Relaxed structures from a DFT study of interstitial V at the Lomer edge dislocation in Si (Fd-3m)

They can include metastable forms and reference structures, such as a clean host or a free molecule. Learned potentials proposed many of the starting structures, and made any amorphous part.

The defect in the dipole's cell (Si560V, charge +1, net moment 2 μB), relaxed in r2SCAN:
561
Lattice="19.118 -19.3038 -1.9265 19.1181 19.3038 1.9234 0 0 15.3992" pbc="T T T"
Si 19.208 -17.239 0.003
Si 21.224 -15.857 -0.003
Si 17.416 -15.814 0.004
Si 15.893 -11.673 -0.002
Si 19.635 -11.723 0.003
Si 23.47 -11.727 -0.001
Si 12.126 -11.551 -0.001
Si 25.449 -10.368 -0.002
Si 10.192 -10.289 -0.002
Si 14.049 -10.288 -0.002
Si 17.783 -10.312 -0.002
Si 21.557 -10.334 -0.001
Si 8.271 -6.47 -0.001
Si 12.112 -6.468 -0.002
Si 15.822 -6.305 -0.002
Si 19.525 -6.19 -0.003
Si 23.388 -6.165 -0.002
Si 27.33 -6.05 0.002
Si 31.26 -6.038 -0.004
Si 10.191 -5.235 -0.002
Si 6.489 -5.021 -0.001
Si 13.894 -5.019 -0.002
Si 17.573 -4.811 -0.003
Si 21.388 -4.803 -0.003
Si 25.278 -4.74 -0.002
Si 33.319 -4.731 0.002
Si 29.285 -4.594 0.007
Si 9.002 -1.242 -0.002
Si 11.384 -1.242 -0.002
Si 5.413 -0.763 0
Si 14.975 -0.762 -0.003
Si 1.544 -0.702 0.003
Si 18.846 -0.707 -0.003
Si 22.718 -0.666 -0.003
Si 35.944 -0.654 -0.008
Si 31.893 -0.635 -0.031
Si 26.66 -0.544 -0.001
Si 18.85 -18.589 1.922
Si 17.587 -14.467 1.931
Si 21.397 -14.489 1.924
Si 19.54 -13.094 1.924
Si 23.398 -13.131 1.922
Si 15.825 -12.986 1.922
Si 10.192 -9.009 1.923
Si 14.048 -9.004 1.923
Si 17.779 -8.977 1.923
Si 21.55 -8.946 1.923
Si 25.442 -8.936 1.924
Si 29.307 -8.928 1.922
Si 8.26 -7.745 1.924
Si 12.123 -7.743 1.923
Si 15.89 -7.617 1.923
Si 19.624 -7.557 1.922
Si 23.467 -7.564 1.923
Si 27.366 -7.491 1.926
Si 10.191 -3.99 1.923
Si 6.581 -3.72 1.924
Si 13.802 -3.718 1.923
Si 17.385 -3.455 1.922
Si 21.21 -3.433 1.922
Si 25.155 -3.341 1.922
Si 33.455 -3.348 1.93
Si 29.292 -3.125 1.926
Si 8.503 -2.474 1.923
Si 11.88 -2.475 1.923
Si 4.985 -2.095 1.924
Si 15.398 -2.094 1.922
Si 19.194 -2.049 1.922
Si 23.051 -2.018 1.922
Si 35.545 -2.01 1.917
Si 27.049 -1.895 1.923
Si 31.547 -1.933 1.919
Si 7.941 1.898 1.923
Si 12.448 1.897 1.923
Si 3.943 2.027 1.925
Si 16.45 2.024 1.923
Si 20.308 2.057 1.922
Si 24.103 2.101 1.922
Si 27.624 2.477 1.918
Si 31.003 2.462 1.919
Si 10.195 3.112 1.923
Si 6.048 3.348 1.923
Si 14.343 3.344 1.923
Si 18.29 3.439 1.923
Si 22.117 3.463 1.923
Si 25.701 3.723 1.92
Si 32.905 3.738 1.918
Si 29.318 3.985 1.917
Si 8.257 7.485 1.923
Si 12.129 7.483 1.923
Si 16.036 7.571 1.923
Si 19.879 7.565 1.922
Si 23.613 7.625 1.922
Si 27.383 7.745 1.92
Si 10.193 8.927 1.923
Si 14.055 8.934 1.923
Si 17.953 8.957 1.923
Si 21.723 8.986 1.922
Si 25.458 9.009 1.921
Si 23.681 12.994 1.922
Si 16.095 13.139 1.919
Si 19.979 13.105 1.927
Si 18.106 14.483 1.943
Si 21.927 14.489 1.925
Si 34.537 2.153 1.983
Si 19.2 -17.245 3.847
Si 21.218 -15.863 3.846
Si 17.393 -15.837 3.846
Si 15.891 -11.674 3.847
Si 19.631 -11.727 3.847
Si 23.467 -11.73 3.847
Si 12.124 -11.552 3.848
Si 25.447 -10.37 3.847
Si 10.191 -10.289 3.848
Si 14.047 -10.288 3.847
Si 17.781 -10.313 3.847
Si 21.554 -10.337 3.846
Si 8.271 -6.47 3.848
Si 12.112 -6.468 3.848
Si 15.823 -6.304 3.847
Si 19.526 -6.189 3.847
Si 23.393 -6.162 3.846
Si 27.341 -6.04 3.848
Si 31.267 -6.038 3.848
Si 10.191 -5.235 3.848
Si 6.488 -5.02 3.848
Si 13.894 -5.019 3.848
Si 17.574 -4.811 3.847
Si 21.391 -4.803 3.847
Si 25.284 -4.737 3.847
Si 29.302 -4.581 3.849
Si 9.002 -1.242 3.848
Si 11.383 -1.242 3.848
Si 5.411 -0.763 3.849
Si 14.974 -0.762 3.847
Si 1.541 -0.705 3.849
Si 18.846 -0.707 3.847
Si 22.718 -0.665 3.847
Si 35.903 -0.661 3.846
Si 31.945 -0.555 3.837
Si 26.659 -0.544 3.847
Si 7.546 0.547 3.848
Si 12.84 0.547 3.848
Si 3.605 0.672 3.849
Si 16.782 0.671 3.847
Si 20.655 0.714 3.847
Si 24.526 0.768 3.847
Si 28.115 1.245 3.845
Si 30.496 1.24 3.847
Si 10.194 4.573 3.848
Si 6.171 4.744 3.849
Si 14.218 4.741 3.848
Si 18.111 4.81 3.847
Si 21.927 4.819 3.847
Si 25.608 5.024 3.846
Si 29.315 5.233 3.843
Si 8.233 6.037 3.848
Si 12.156 6.036 3.848
Si 16.109 6.169 3.848
Si 19.975 6.198 3.848
Si 23.68 6.313 3.847
Si 27.394 6.469 3.845
Si 31.229 6.477 3.846
Si 21.724 10.32 3.848
Si 25.457 10.293 3.847
Si 14.053 10.369 3.848
Si 17.951 10.351 3.846
Si 16.03 11.737 3.847
Si 23.613 11.681 3.847
Si 12.125 11.819 3.849
Si 22.115 15.847 3.848
Si 18.281 15.885 3.845
Si 20.306 17.256 3.848
Si 33.332 -4.747 3.851
Si 34.084 0.755 3.857
Si 33.014 5.031 3.85
Si 19.877 11.74 3.852
Si 18.85 -18.589 5.772
Si 17.585 -14.469 5.761
Si 21.396 -14.491 5.769
Si 19.538 -13.095 5.768
Si 23.397 -13.133 5.77
Si 15.824 -12.986 5.772
Si 10.192 -9.009 5.773
Si 14.048 -9.004 5.772
Si 17.78 -8.977 5.771
Si 21.551 -8.945 5.769
Si 25.445 -8.934 5.77
Si 29.309 -8.928 5.771
Si 8.26 -7.744 5.773
Si 12.123 -7.743 5.772
Si 15.89 -7.617 5.772
Si 19.625 -7.556 5.771
Si 23.469 -7.563 5.77
Si 27.37 -7.487 5.77
Si 10.192 -3.99 5.773
Si 6.582 -3.719 5.773
Si 13.803 -3.718 5.772
Si 17.385 -3.455 5.772
Si 21.211 -3.433 5.771
Si 25.157 -3.34 5.771
Si 33.456 -3.344 5.772
Si 29.301 -3.116 5.77
Si 8.503 -2.475 5.772
Si 11.88 -2.475 5.773
Si 4.985 -2.096 5.773
Si 15.398 -2.094 5.772
Si 19.194 -2.05 5.772
Si 23.052 -2.018 5.771
Si 35.562 -2.022 5.771
Si 27.052 -1.894 5.771
Si 31.556 -1.903 5.771
Si 7.939 1.897 5.773
Si 12.448 1.897 5.773
Si 3.939 2.025 5.773
Si 16.449 2.024 5.772
Si 20.307 2.057 5.772
Si 24.102 2.101 5.772
Si 34.521 2.107 5.77
Si 27.62 2.48 5.771
Si 31 2.472 5.772
Si 10.194 3.112 5.773
Si 6.045 3.346 5.772
Si 14.343 3.344 5.773
Si 18.29 3.439 5.772
Si 22.115 3.464 5.773
Si 25.698 3.724 5.772
Si 32.917 3.723 5.771
Si 29.313 3.99 5.771
Si 8.256 7.484 5.773
Si 12.129 7.483 5.773
Si 16.036 7.571 5.773
Si 19.877 7.566 5.772
Si 23.612 7.625 5.773
Si 27.382 7.744 5.772
Si 10.193 8.926 5.773
Si 14.055 8.934 5.773
Si 17.953 8.959 5.772
Si 21.722 8.987 5.774
Si 25.458 9.008 5.772
Si 23.68 12.995 5.772
Si 16.107 13.136 5.774
Si 19.971 13.117 5.77
Si 18.103 14.505 5.77
Si 21.926 14.49 5.772
Si 19.207 -17.24 7.692
Si 21.223 -15.857 7.696
Si 17.413 -15.816 7.689
Si 15.893 -11.673 7.697
Si 19.635 -11.722 7.688
Si 23.469 -11.729 7.692
Si 12.126 -11.551 7.697
Si 25.448 -10.37 7.693
Si 10.192 -10.289 7.698
Si 14.048 -10.287 7.697
Si 17.782 -10.312 7.696
Si 21.557 -10.334 7.691
Si 8.271 -6.47 7.698
Si 12.112 -6.468 7.697
Si 15.823 -6.305 7.697
Si 19.526 -6.19 7.696
Si 23.392 -6.163 7.695
Si 27.341 -6.04 7.694
Si 31.267 -6.038 7.695
Si 10.191 -5.235 7.698
Si 6.488 -5.02 7.698
Si 13.895 -5.019 7.697
Si 17.574 -4.811 7.696
Si 21.391 -4.803 7.696
Si 25.283 -4.738 7.695
Si 33.331 -4.747 7.692
Si 29.302 -4.58 7.692
Si 9.002 -1.242 7.697
Si 11.383 -1.242 7.698
Si 5.411 -0.763 7.698
Si 14.974 -0.762 7.697
Si 1.541 -0.705 7.697
Si 18.846 -0.707 7.697
Si 22.718 -0.665 7.696
Si 35.902 -0.661 7.697
Si 31.945 -0.555 7.704
Si 26.659 -0.544 7.695
Si 7.546 0.547 7.698
Si 12.84 0.547 7.697
Si 3.605 0.672 7.698
Si 16.782 0.671 7.697
Si 20.655 0.714 7.697
Si 24.525 0.768 7.696
Si 34.084 0.755 7.684
Si 28.115 1.246 7.697
Si 30.496 1.24 7.696
Si 10.194 4.573 7.697
Si 6.17 4.744 7.697
Si 14.218 4.742 7.698
Si 18.111 4.81 7.697
Si 21.926 4.82 7.697
Si 25.608 5.024 7.697
Si 33.014 5.031 7.693
Si 29.314 5.233 7.699
Si 8.233 6.037 7.697
Si 12.156 6.036 7.698
Si 16.109 6.169 7.698
Si 19.974 6.199 7.697
Si 23.68 6.312 7.697
Si 27.393 6.47 7.698
Si 31.229 6.477 7.696
Si 17.954 10.349 7.698
Si 21.72 10.326 7.697
Si 25.457 10.293 7.697
Si 14.055 10.369 7.698
Si 16.035 11.733 7.698
Si 19.873 11.749 7.697
Si 23.612 11.682 7.697
Si 12.127 11.818 7.698
Si 22.117 15.846 7.697
Si 18.289 15.872 7.698
Si 20.307 17.253 7.697
Si 18.869 -18.562 9.632
Si 17.606 -14.45 9.606
Si 21.406 -14.482 9.616
Si 19.552 -13.08 9.613
Si 23.405 -13.127 9.618
Si 15.83 -12.984 9.623
Si 10.192 -9.008 9.622
Si 14.048 -9.004 9.622
Si 17.78 -8.977 9.621
Si 21.549 -8.948 9.619
Si 25.441 -8.938 9.617
Si 29.307 -8.928 9.62
Si 8.26 -7.744 9.623
Si 12.123 -7.743 9.622
Si 15.891 -7.617 9.622
Si 19.624 -7.556 9.62
Si 23.467 -7.566 9.619
Si 27.365 -7.493 9.614
Si 10.191 -3.99 9.623
Si 6.581 -3.72 9.623
Si 13.802 -3.719 9.622
Si 17.385 -3.456 9.621
Si 21.21 -3.433 9.621
Si 25.154 -3.342 9.619
Si 33.456 -3.348 9.615
Si 29.292 -3.125 9.617
Si 8.503 -2.474 9.622
Si 11.88 -2.475 9.623
Si 4.985 -2.095 9.623
Si 15.398 -2.095 9.622
Si 19.194 -2.05 9.622
Si 23.05 -2.018 9.621
Si 35.546 -2.011 9.625
Si 27.048 -1.895 9.619
Si 31.55 -1.93 9.623
Si 7.94 1.897 9.622
Si 12.448 1.897 9.622
Si 3.942 2.027 9.621
Si 16.45 2.024 9.622
Si 20.307 2.057 9.622
Si 24.103 2.101 9.621
Si 34.533 2.149 9.562
Si 27.623 2.477 9.624
Si 31.002 2.464 9.623
Si 10.195 3.112 9.622
Si 6.048 3.347 9.622
Si 14.343 3.344 9.623
Si 18.29 3.439 9.622
Si 22.116 3.464 9.622
Si 25.701 3.723 9.623
Si 32.904 3.738 9.625
Si 29.316 3.987 9.625
Si 8.257 7.484 9.622
Si 12.13 7.483 9.622
Si 16.036 7.571 9.623
Si 19.878 7.566 9.623
Si 23.613 7.625 9.621
Si 27.383 7.744 9.623
Si 10.194 8.926 9.622
Si 14.056 8.934 9.622
Si 17.953 8.959 9.624
Si 21.722 8.987 9.62
Si 25.458 9.009 9.622
Si 23.679 12.996 9.622
Si 16.107 13.136 9.622
Si 19.971 13.117 9.625
Si 18.103 14.505 9.625
Si 21.926 14.49 9.622
Si 19.255 -17.223 11.546
Si 17.488 -15.78 11.541
Si 21.253 -15.844 11.546
Si 15.895 -11.671 11.547
Si 19.634 -11.724 11.546
Si 23.47 -11.728 11.545
Si 12.125 -11.549 11.547
Si 25.449 -10.368 11.545
Si 10.192 -10.287 11.548
Si 14.049 -10.287 11.547
Si 17.784 -10.31 11.546
Si 21.556 -10.335 11.545
Si 8.272 -6.47 11.548
Si 12.112 -6.469 11.547
Si 15.822 -6.306 11.547
Si 19.524 -6.191 11.546
Si 23.387 -6.166 11.544
Si 27.328 -6.053 11.538
Si 31.261 -6.038 11.546
Si 10.191 -5.235 11.547
Si 6.489 -5.021 11.547
Si 13.894 -5.019 11.547
Si 17.573 -4.811 11.546
Si 21.388 -4.804 11.545
Si 25.277 -4.741 11.543
Si 33.32 -4.73 11.543
Si 29.283 -4.598 11.531
Si 9.002 -1.242 11.547
Si 11.384 -1.242 11.548
Si 5.412 -0.763 11.547
Si 14.974 -0.762 11.547
Si 1.543 -0.703 11.543
Si 18.846 -0.707 11.546
Si 22.717 -0.666 11.546
Si 26.658 -0.544 11.543
Si 7.547 0.548 11.547
Si 12.841 0.547 11.547
Si 3.609 0.677 11.548
Si 16.782 0.671 11.547
Si 20.655 0.713 11.546
Si 24.525 0.768 11.545
Si 34.171 0.898 11.521
Si 28.122 1.241 11.547
Si 30.51 1.226 11.549
Si 10.196 4.573 11.547
Si 6.175 4.745 11.546
Si 14.219 4.741 11.547
Si 18.112 4.809 11.547
Si 21.929 4.819 11.547
Si 25.61 5.024 11.547
Si 29.32 5.234 11.549
Si 8.236 6.038 11.546
Si 12.157 6.036 11.547
Si 16.11 6.169 11.547
Si 19.976 6.198 11.547
Si 23.681 6.313 11.547
Si 27.397 6.468 11.549
Si 31.232 6.481 11.546
Si 21.724 10.321 11.546
Si 25.457 10.294 11.546
Si 14.053 10.369 11.547
Si 17.951 10.351 11.55
Si 16.03 11.737 11.549
Si 19.877 11.74 11.543
Si 23.612 11.682 11.546
Si 12.126 11.819 11.546
Si 22.116 15.847 11.546
Si 20.306 17.256 11.545
Si 35.939 -0.654 11.552
Si 31.896 -0.621 11.571
Si 33.018 5.035 11.55
Si 18.282 15.884 11.55
Si 18.871 -18.561 13.461
Si 17.603 -14.453 13.482
Si 21.406 -14.482 13.475
Si 19.551 -13.082 13.477
Si 23.405 -13.126 13.473
Si 15.83 -12.984 13.47
Si 10.192 -9.008 13.473
Si 14.048 -9.004 13.472
Si 17.781 -8.977 13.472
Si 21.55 -8.948 13.471
Si 25.443 -8.936 13.471
Si 29.307 -8.928 13.471
Si 8.26 -7.744 13.473
Si 12.123 -7.743 13.472
Si 15.891 -7.617 13.472
Si 19.625 -7.556 13.471
Si 23.467 -7.565 13.471
Si 27.367 -7.489 13.47
Si 10.191 -3.99 13.473
Si 6.584 -3.721 13.473
Si 13.802 -3.719 13.472
Si 17.383 -3.456 13.471
Si 21.204 -3.435 13.471
Si 25.136 -3.348 13.47
Si 33.403 -3.325 13.474
Si 29.209 -3.168 13.465
Si 8.504 -2.474 13.472
Si 11.88 -2.475 13.473
Si 4.99 -2.094 13.473
Si 15.397 -2.094 13.472
Si 35.663 -2.083 13.472
Si 19.191 -2.05 13.472
Si 23.041 -2.019 13.471
Si 31.422 -1.96 13.471
Si 27.018 -1.896 13.47
V 33.856 -0.487 13.486
Si 7.947 1.897 13.472
Si 12.45 1.897 13.472
Si 3.958 2.027 13.473
Si 16.451 2.024 13.472
Si 20.311 2.057 13.472
Si 24.11 2.101 13.472
Si 34.638 2.222 13.466
Si 27.636 2.479 13.472
Si 31.024 2.452 13.473
Si 10.198 3.112 13.472
Si 6.057 3.349 13.472
Si 14.345 3.344 13.472
Si 18.292 3.439 13.472
Si 22.121 3.463 13.472
Si 25.709 3.722 13.471
Si 32.927 3.728 13.472
Si 29.338 3.981 13.472
Si 8.257 7.484 13.472
Si 12.129 7.483 13.472
Si 16.036 7.571 13.473
Si 19.878 7.565 13.472
Si 23.613 7.625 13.471
Si 27.382 7.747 13.471
Si 10.193 8.926 13.472
Si 14.055 8.934 13.472
Si 17.953 8.958 13.472
Si 21.722 8.986 13.471
Si 25.457 9.01 13.471
Si 23.681 12.994 13.471
Si 16.095 13.139 13.477
Si 19.979 13.105 13.469
Si 18.105 14.483 13.453
Si 21.928 14.489 13.47
Si 7.548 0.548 15.398
Si 12.841 0.547 15.397
Si 3.611 0.677 15.398
Si 16.783 0.671 15.397
Si 20.655 0.713 15.396
Si 24.527 0.767 15.397
Si 34.19 0.915 15.418
Si 28.126 1.24 15.395
Si 30.514 1.218 15.394
Si 10.195 4.573 15.397
Si 6.174 4.745 15.398
Si 14.219 4.741 15.397
Si 18.112 4.809 15.397
Si 21.929 4.819 15.397
Si 25.61 5.024 15.395
Si 33.018 5.035 15.392
Si 29.319 5.234 15.393
Si 8.235 6.038 15.398
Si 12.157 6.036 15.397
Si 16.11 6.169 15.397
Si 19.976 6.198 15.397
Si 23.681 6.312 15.396
Si 27.396 6.469 15.394
Si 31.232 6.481 15.396
Si 17.952 10.348 15.398
Si 21.723 10.322 15.397
Si 25.457 10.294 15.396
Si 14.052 10.368 15.397
Si 16.031 11.732 15.398
Si 19.875 11.742 15.397
Si 23.612 11.682 15.396
Si 12.125 11.818 15.397
Si 18.362 15.81 15.398
Si 22.126 15.842 15.397
Si 20.326 17.264 15.397
